Simulation summary

According to r2SCAN on r2SCAN+rVV10 geometries, a surface Cu atom (bonded to 9 Cu, and to Cl of the adsorbate; level with the adsorbate-free surface's top heavy atom; one of 8 alike) beside reacted CCl4 (split into CCl2 (on Cu) and 2 × Cl (on Cu)) on bare Cu(111) (coverage 1.14 per nm²) (remark: other products may be lower) has a Bader charge of Cu (ground state) of 0.12 e, a Bader charge of Cu (with the core hole, counting its charge) of 0.62 e and a range of the initial-state Cu 2p3/2 shifts over the like atoms (highest less lowest) of 0.25 eV.